Simulation summary

compound; symmetry; functional; result
tetragonal YNi4Al8; I4/mmm; r2SCAN; "interband ε2 (3 eV) 17; interband ε2 (5 eV) 12"
cubic Ga4Bi3As; P-43m; r²SCAN+rVV10; "interband ε2 (3 eV) 14; interband ε2 (5 eV) 9.7"
orthorhombic Au4InBi; Cmcm; r2SCAN; "interband ε2 (0.5 eV) 143; interband ε2 (0.75 eV) 91; interband ε2 (1 eV) 62; interband ε2 (1.25 eV) 43; interband ε2 (1.5 eV) 29; interband ε2 (2 eV) 21"
L12 ScPd3; Pm-3m; r2SCAN; "interband ε2 (0.5 eV) 10; interband ε2 (0.75 eV) 15; interband ε2 (1 eV) 5.8; interband ε2 (1.25 eV) 3.1; interband ε2 (1.5 eV) 14; interband ε2 (2 eV) 24"
LaZr2Pt2; I4/mmm; r2SCAN; "interband ε2 (0.5 eV) 22; interband ε2 (0.75 eV) 31; interband ε2 (1 eV) 24; interband ε2 (1.25 eV) 24; interband ε2 (1.5 eV) 20; interband ε2 (2 eV) 21"
VCrFeGe; F-43m; r2SCAN; "interband ε2 (3 eV) 34; interband ε2 (5 eV) 11"
orthorhombic Ru5Al6; Immm; r2SCAN; "interband ε2 (0.5 eV) 80; interband ε2 (0.75 eV) 32; interband ε2 (1 eV) 22; interband ε2 (1.25 eV) 22; interband ε2 (1.5 eV) 18; interband ε2 (2 eV) 17"
Dy3Cu4Sn4; Immm; r2SCAN; "interband ε2 (0.5 eV) 32; interband ε2 (0.75 eV) 23; interband ε2 (1 eV) 18; interband ε2 (1.25 eV) 17; interband ε2 (1.5 eV) 24; interband ε2 (2 eV) 16"
monoclinic Ba3Ge2Bi3; C2/m; r²SCAN+rVV10; "interband ε2 (3 eV) 9.7; interband ε2 (5 eV) 7.0"
MgZrRhPd; F-43m; r2SCAN; "interband ε2 (3 eV) 13; interband ε2 (5 eV) 10"
orthorhombic YHfRh; Imma; r2SCAN; "interband ε2 (0.5 eV) 55; interband ε2 (0.75 eV) 40; interband ε2 (1 eV) 32; interband ε2 (1.25 eV) 25; interband ε2 (1.5 eV) 21; interband ε2 (2 eV) 21"
tetragonal USbTe; P4/nmm; r²SCAN+rVV10; "interband ε2 (0.5 eV) 22; interband ε2 (0.75 eV) 20; interband ε2 (1 eV) 31; interband ε2 (1.25 eV) 12; interband ε2 (1.5 eV) 7.7; interband ε2 (2 eV) 5.4"
tetragonal Mg2NiCu5; P4/mmm; r2SCAN; "interband ε2 (0.5 eV) 58; interband ε2 (0.75 eV) 31; interband ε2 (1 eV) 24; interband ε2 (1.25 eV) 23; interband ε2 (1.5 eV) 19; interband ε2 (2 eV) 11"
orthorhombic MnCr2IrO8; Cmmm; r²SCAN+U; "interband ε2 (0.5 eV) 15; interband ε2 (0.75 eV) 6.1; interband ε2 (1 eV) 5.9; interband ε2 (1.25 eV) 9.8; interband ε2 (1.5 eV) 8.0; interband ε2 (2 eV) 6.2"
TiGa2; Cmmm; r2SCAN; "interband ε2 (3 eV) 16; interband ε2 (5 eV) 19"
tetragonal CoCu3Be4; P4/mmm; r2SCAN; "interband ε2 (0.5 eV) 47; interband ε2 (0.75 eV) 53; interband ε2 (1 eV) 42; interband ε2 (1.25 eV) 38; interband ε2 (1.5 eV) 22; interband ε2 (2 eV) 12"
Nb6NiRu5; C2/m; r2SCAN; "interband ε2 (3 eV) 28; interband ε2 (5 eV) 15"
tetragonal BaPd8As4; I4/m; r2SCAN; "interband ε2 (0.5 eV) 66; interband ε2 (0.75 eV) 45; interband ε2 (1 eV) 42; interband ε2 (1.25 eV) 32; interband ε2 (1.5 eV) 22; interband ε2 (2 eV) 13"
tetragonal Mn2Fe3Zn; P4/mmm; r2SCAN; "interband ε2 (3 eV) 12; interband ε2 (5 eV) 7.6"
Ta3GeC; Cmcm; r2SCAN; "interband ε2 (0.5 eV) 44; interband ε2 (0.75 eV) 37; interband ε2 (1 eV) 43; interband ε2 (1.25 eV) 39; interband ε2 (1.5 eV) 32; interband ε2 (2 eV) 21"
monoclinic Sr2CaLaS4; P2/m; r²SCAN+rVV10; "interband ε2 (3 eV) 0.20; interband ε2 (5 eV) 4.3"
tetragonal MgIr2Ga2; P4/mbm; r2SCAN; "interband ε2 (0.5 eV) 34; interband ε2 (0.75 eV) 21; interband ε2 (1 eV) 16; interband ε2 (1.25 eV) 19; interband ε2 (1.5 eV) 25; interband ε2 (2 eV) 17"
tetragonal La2ScPd4Al3; P-4m2; r2SCAN; "interband ε2 (0.5 eV) 88; interband ε2 (0.75 eV) 50; interband ε2 (1 eV) 35; interband ε2 (1.25 eV) 27; interband ε2 (1.5 eV) 22; interband ε2 (2 eV) 13"
Ti8In2C3N3; P-3m1; r2SCAN; "interband ε2 (0.5 eV) 58; interband ε2 (0.75 eV) 49; interband ε2 (1 eV) 33; interband ε2 (1.25 eV) 26; interband ε2 (1.5 eV) 29; interband ε2 (2 eV) 24"